Calculated properties

formula; symmetry; system; theory; remark; result
ZnTe; F-43m; Ga on Zn's site, charge +1, no free-carrier scattering, 1e20 defects/cm³; HSE06 (partly with r²SCAN force constants) + T-matrix and Boltzmann transport; "the same calculation in r2SCAN missed its lab check on dopants that give free carriers; the defect's scattering is probably a little low"; "⟨τph-def⁻¹⟩ at 0.5 THz (IFC perturbation only) 0.018 ns⁻¹; ⟨τph-def⁻¹⟩ at 1 THz (IFC perturbation only) 0.40 ns⁻¹; ⟨τph-def⁻¹⟩ at 1.5 THz (IFC perturbation only) 5.7 ns⁻¹; ⟨τph-def⁻¹⟩ at 2 THz (IFC perturbation only) 9.9 ns⁻¹"
ZnO; -; K atom occupying a Zn lattice site, q = -1, defect density 1×10²⁰ cm⁻³, without phonon-carrier scattering; HSE06 (partly with r²SCAN force constants) + T-matrix and Boltzmann transport; "the same calculation in r2SCAN missed its lab check on dopants that give free carriers; the defect's scattering is probably a little low; the longest shear waves are probably too slow"; "⟨τph-def⁻¹⟩ at 0.5 THz (IFC perturbation only) 0.096 ns⁻¹; ⟨τph-def⁻¹⟩ at 1 THz (IFC perturbation only) 1.3 ns⁻¹"